| formula | system | method | remark | result |
|---|---|---|---|---|
| InAlP2 (P-4m2) with Se on 3.12% of the P sites (6.8×10²⁰ cm⁻³) | ordered alloy, periodic array of neutral dopants, at the undoped r2SCAN lattice, site symmetry mm2 | DFT-r2SCAN | not checked against measurements | average Se nearest-neighbor distance 2.627 Å; distance from Se to its closest neighboring atom 2.529 Å; longest Se nearest-neighbor bond length 2.725 Å; displacement Δr of Se relative to the host lattice site 0.01 Å; mean undoped-host bond length at the substitution site 2.463 Å |
| F-43m AlP containing 7.6×10²⁰ cm⁻³ of Se_P defects (3.12% of P sites) | periodic array of neutral dopants, at the undoped r2SCAN lattice, site symmetry -43m | DFT-r2SCAN | not checked against measurements | average Se nearest-neighbor distance 2.523 Å; displacement Δr of Se relative to the host lattice site 0.00 Å; mean undoped-host bond length at the substitution site 2.372 Å |